DFT results

According to transition-state theory on r2SCAN+rVV10, Ir/Ir(111), single adatom at a B-type step with alternating Ir and Ta edge atoms (remark: this method missed its lab check on barriers; the added element's arrangement is assumed) has a single-path rate of adatom descent at the step via the hopping mechanism at 25 °C of 58000 s⁻¹, a single-path rate of adatom descent at the step via the hopping mechanism at 100 °C of 1.9e+06 s⁻¹, a single-path rate of adatom descent at the step via the hopping mechanism at 250 °C of 1e+08 s⁻¹ and a single-path rate of adatom descent at the step via the hopping mechanism at 400 °C of 9e+08 s⁻¹. According to transition-state theory on r2SCAN+rVV10 with PBEsol's prefactor, a single Rh adatom at an A step (with a square microfacet) of Ru(0001) (remark: this method missed its lab check on barriers; the program warned about an electronic state; the slab's magnetism may be an artefact) has a single-path rate of adatom descent at the step via the hopping mechanism at 25 °C of 0.0032 s⁻¹, a single-path rate of adatom descent at the step via the hopping mechanism at 100 °C of 3.2 s⁻¹, a single-path rate of adatom descent at the step via the hopping mechanism at 250 °C of 8500 s⁻¹ and a single-path rate of adatom descent at the step via the hopping mechanism at 400 °C of 680000 s⁻¹. According to transition-state theory on RPBE with PBEsol's prefactor, a single Rh adatom at an A-type step on Rh(111) with 50% Ag in the edge row, at every other site (remark: the same calculation in r2SCAN+rVV10 missed its lab check on barriers; the adatom is metastable, as it's lower once it enters or rearranges the surface; the added element's arrangement is assumed) has a single-path rate of adatom descent at the step via the hopping mechanism at 25 °C of 2.9e-07 s⁻¹, a single-path rate of adatom descent at the step via the hopping mechanism at 100 °C of 0.0018 s⁻¹, a single-path rate of adatom descent at the step via the hopping mechanism at 250 °C of 39 s⁻¹ and a single-path rate of adatom descent at the step via the hopping mechanism at 400 °C of 9900 s⁻¹. According to transition-state theory on r2SCAN+rVV10, a single Cu adatom at a close-packed step, with Si in every second site of its edge, of Cu(100) (remark: this method missed its lab check on barriers; the added element's arrangement is assumed) has a single-path rate of adatom descent at the step via the hopping mechanism at 25 °C of 22 s⁻¹, a single-path rate of adatom descent at the step via the hopping mechanism at 100 °C of 4100 s⁻¹, a single-path rate of adatom descent at the step via the hopping mechanism at 250 °C of 1.5e+06 s⁻¹ and a single-path rate of adatom descent at the step via the hopping mechanism at 400 °C of 4.1e+07 s⁻¹.